Calculated properties

α-cristobalite SiO2(101) with 4.9 single silanols per nm², band of the O-H stretch of OH bonded to Hf (the 2nd highest in wavenumber of 3 such; one mode per cell) at the reacting site before the step Hf-O-H* + Hf(NMe2)4 → Hf-O-Hf(NMe2)3* + HNMe2 (earlier: HfCl4 binds at O-H and loses Cl as HCl, then H2O replaces the grafted group's Cl with OH, releasing HCl (three times)), 1.6 nm² cell by r²SCAN+rVV10 (remark: not checked against measurements) → integrated IR absorption intensity per cell, polarised along the surface normal 0.5 km/mol
β-Si3N4(0001) with 6.0 NH2 and 6.0 NH per nm², band of the antisymmetric deformation of CH3 bonded to O (4 modes per cell) at the reacting site after the step N-H* + Si(nPr)(OMe)3 → N-Si(nPr)(OMe)2* + MeOH, 1.5 nm² cell by r²SCAN+rVV10 (remark: not checked against measurements; the product may have lower forms) → integrated IR absorption intensity per cell, polarised along the surface normal 4.5 km/mol
bare Si(001)-2×1, band of the rock of CH3 bonded to Ge (mixed with the scissor of GeH2 bonded to C and Si; the lower in wavenumber of 2 such; one mode per cell) at the reacting site after the step GeH3CH3(g) → GeH2CH3* + H* (at the two atoms of one dimer (bare Si and bare Si)), computational cell 2.4 nm² in area by rev-vdW-DF2 (remark: not checked against measurements; the product may have lower forms) → integrated IR absorption intensity per cell, polarised along the surface normal 51 km/mol
hydroxylated monoclinic HfO2(-111), with 2.3 terminal OH and 2.3 bridging OH per nm², band of the antisymmetric Al-C stretch of CH2 bonded to Al and C (mixed with the bend of OH bonded to Al and Hf; one mode per cell) at the reacting site after the step O-H* + AlEt3 → O-AlEt2* + C2H6, 1.3 nm² cell by PBEsol (remark: not checked against measurements; the product may have lower forms) → integrated IR absorption intensity per cell, polarised along the surface normal 8.3 km/mol
pristine Ru(0001), band of the antisymmetric C-H stretch of CH3 bonded to three Ru (2 modes per cell) at the reacting site before the step Me* → CH2* + H* (earlier: Me is adsorbed alone), computational cell 1.0 nm² in area by PBEsol (remark: not checked against measurements) → integrated IR absorption intensity per cell, polarised along the surface normal 0.0 km/mol
(2×1)-reconstructed Ge(100) surface with each dimer capped by one SH and one H and all SH on the same side of the row, band of the Ge-S stretch of S bonded to Ge and Hf (mixed with the Hf-S stretch of S bonded to Ge and Hf; one mode per cell) at the reacting site after the step S-H* + HfCl4 → S-HfCl3* + HCl, computational cell 1.3 nm² in area by r²SCAN+rVV10 (remark: not checked against measurements; the product may have lower forms) → integrated IR absorption intensity per cell, polarised along the surface normal 17 km/mol
pristine Mo(110), band of the C-H stretch of CH3 bonded to three Mo (the lower in wavenumber of 2 such; one mode per cell) at the reacting site after the step Pt(MeCp)Me3 → Pt(MeCp)Me2* + Me*, computational cell 1.1 nm² in area by rev-vdW-DF2 (remark: not checked against measurements; other bonds also changed, which the equation doesn't show; the product may have lower forms) → integrated IR absorption intensity per cell, polarised along the surface normal 0.2 km/mol
amorphous InGaZnO4 with 6.9 OH per nm², band of the bend of OH bonded to Ga (one mode per cell) at the reacting site before the step O-H* + O-Si(SiCl3)Cl2* → (O)2Si(SiCl3)Cl* + HCl (earlier: Si2Cl6 binds at O-H and loses Cl as HCl; SiCl3 = trichlorosilyl), 1.2 nm² cell by r²SCAN+rVV10 (remark: not checked against measurements; one small patch, and a learned potential made the glass) → integrated IR absorption intensity per cell, polarised along the surface normal 15 km/mol